Ti-substituted ZrO2 (monoclinic, P21/c) with a Ti cation fraction of 6.25%, clamped to the polar phase's (111) plane at +1% biaxial strain, in its own lowest orientation, one quasi-random Zr30Ti2O64 cell
functional: GGA-PBEsol
remark: not checked against measurements
shortest edge of the pseudocubic cell: 4.918 Å
middle edge of the pseudocubic cell: 5.080 Å
longest edge of the pseudocubic cell: 5.292 Å

6.25 cat.% Ga + 6.25 cat.% Sc co-doped tetragonal Hf0.5Zr0.5O2 (P42/nmc) with compensating O vacancies on 3.12% of O sites, stress-free, one quasi-random Hf14Zr14Ga2Sc2O62 cell
functional: GGA-PBEsol
remark: not checked against measurements
shortest edge of the pseudocubic cell: 5.059 Å
middle edge of the pseudocubic cell: 5.073 Å
longest edge of the pseudocubic cell: 5.076 Å

polar orthorhombic (Pca21) ZrO2 with Mg on 3.12% of the cation sites and compensating vacancies on 1.56% of the O sites, clamped to the polar phase's (001) plane at -1% biaxial strain, in its own lowest orientation, one quasi-random Zr31MgO63 cell
functional: DFT-LDA
remark: not checked against measurements
shortest edge of the pseudocubic cell: 4.964 Å
middle edge of the pseudocubic cell: 5.077 Å
longest edge of the pseudocubic cell: 5.151 Å

polar Pca2₁ Hf0.5Zr0.5O2 containing Y on 6.25% of cation sites together with compensating O-site vacancies on 1.56% of O sites, clamped to the polar phase's (001) plane at +3% biaxial strain, in its own lowest orientation, one quasi-random Hf15Zr15Y2O63 cell
functional: r2SCAN+rVV10
remark: not checked against measurements
shortest edge of the pseudocubic cell: 4.966 Å
middle edge of the pseudocubic cell: 5.207 Å
longest edge of the pseudocubic cell: 5.420 Å

tetragonal-phase HfO2 (P42/nmc) with substitutional nitrogen on 3.12% of the anion sublattice and 1.56% of oxygen sites left empty as compensating vacancies, clamped to the polar phase's (111) plane at 0% biaxial strain, in its own lowest orientation, Hf32O61N2 cell
functional: r²SCAN
remark: not checked against measurements; the tetragonal cell is distorted, and is tetragonal only on average
shortest edge of the pseudocubic cell: 5.083 Å
middle edge of the pseudocubic cell: 5.103 Å
longest edge of the pseudocubic cell: 5.171 Å

Ge-substituted Pbca Hf0.5Zr0.5O2 (antipolar orthorhombic), Ge/(all cations) = 6.25%, clamped to the polar phase's (001) plane at -3% biaxial strain, in its own lowest orientation, one quasi-random Hf15Zr15Ge2O64 cell
functional: GGA-PBEsol
remark: not checked against measurements
shortest edge of the pseudocubic cell: 4.864 Å
middle edge of the pseudocubic cell: 5.109 Å
longest edge of the pseudocubic cell: 5.240 Å

monoclinic (P21/c) ZrO2 with Ce on 12.5% of the cation sites, stress-free, one quasi-random Zr28Ce4O64 cell
functional: DFT-LDA
shortest edge of the pseudocubic cell: 5.150 Å
middle edge of the pseudocubic cell: 5.213 Å
longest edge of the pseudocubic cell: 5.291 Å

tetragonal (P42/nmc) Hf0.5Zr0.5O2:Tb with Tb at a cation-site fraction of 12.5% and compensating V_O at an O-site fraction of 3.12%, stress-free, one quasi-random Hf14Zr14Tb4O62 cell
functional: r²SCAN
remark: not checked against measurements; the tetragonal cell is distorted, and is tetragonal only on average; nearer to cubic than to tetragonal
shortest edge of the pseudocubic cell: 5.132 Å
middle edge of the pseudocubic cell: 5.145 Å
longest edge of the pseudocubic cell: 5.152 Å

antipolar Pbca polymorph of HfO2 co-substituted with gadolinium (6.25% of metal sites) and silicon (3.12% of metal sites) and compensated by oxygen vacancies (1.56% of oxygen sites), stress-free, one quasi-random Hf29Gd2SiO63 cell
functional: DFT-LDA
remark: not checked against measurements
shortest edge of the pseudocubic cell: 4.971 Å
middle edge of the pseudocubic cell: 5.023 Å
longest edge of the pseudocubic cell: 5.176 Å

ZrO2 (Pca2₁), clamped to the polar phase's (111) plane at +2% biaxial strain, in its own lowest orientation
functional: DFT-LDA
remark: not checked against measurements
shortest edge of the pseudocubic cell: 5.056 Å
middle edge of the pseudocubic cell: 5.062 Å
longest edge of the pseudocubic cell: 5.259 Å

tetragonal (P42/nmc) ZrO2 with Al on 6.25% of the cation sites, Ge on 3.12% of the cation sites and compensating vacancies on 1.56% of the O sites, stress-free, one quasi-random Zr29Al2GeO63 cell
functional: r²SCAN
remark: not checked against measurements
shortest edge of the pseudocubic cell: 5.084 Å
middle edge of the pseudocubic cell: 5.084 Å
longest edge of the pseudocubic cell: 5.209 Å

6.25 cat.% Al + 3.12 cat.% Si co-doped tetragonal HfO2 (P42/nmc) with compensating O vacancies on 1.56% of O sites, stress-free, one quasi-random Hf29Al2SiO63 cell
functional: HSE
remark: not checked against measurements; the tetragonal cell is distorted, and is tetragonal only on average
shortest edge of the pseudocubic cell: 5.036 Å
middle edge of the pseudocubic cell: 5.058 Å
longest edge of the pseudocubic cell: 5.193 Å

antipolar o-ZrO2 (Pbca) with 6.25% Sc cation substitution compensated by 1.56% vacancies on the O sublattice, clamped to the polar phase's (111) plane at 0% biaxial strain, in its own lowest orientation, one quasi-random Zr30Sc2O63 cell
functional: DFT-LDA
remark: not checked against measurements
shortest edge of the pseudocubic cell: 4.990 Å
middle edge of the pseudocubic cell: 5.051 Å
longest edge of the pseudocubic cell: 5.197 Å

P42/nmc tetragonal Hf0.5Zr0.5O2 containing 3.12% germanium on the metal sites, stress-free, one quasi-random Zr16Hf15GeO64 cell
functional: GGA-PBEsol
remark: not checked against measurements
shortest edge of the pseudocubic cell: 5.053 Å
middle edge of the pseudocubic cell: 5.055 Å
longest edge of the pseudocubic cell: 5.168 Å

(In, Nb)-codoped t-HfO2 (P42/nmc) with dopants on 12.5% and 12.5% of cation sites, respectively, stress-free, one quasi-random Hf24In4Nb4O64 cell
functional: r²SCAN
remark: not checked against measurements; the tetragonal cell is distorted, and is tetragonal only on average
shortest edge of the pseudocubic cell: 5.066 Å
middle edge of the pseudocubic cell: 5.083 Å
longest edge of the pseudocubic cell: 5.255 Å

polar Pca2₁ Hf0.5Zr0.5O2 containing La on 6.25% of cation sites together with compensating O-site vacancies on 1.56% of O sites, clamped to the polar phase's (001) plane at -1% biaxial strain, in its own lowest orientation, one quasi-random Hf15Zr15La2O63 cell
functional: GGA-PBEsol
remark: not checked against measurements
shortest edge of the pseudocubic cell: 5.010 Å
middle edge of the pseudocubic cell: 5.137 Å
longest edge of the pseudocubic cell: 5.219 Å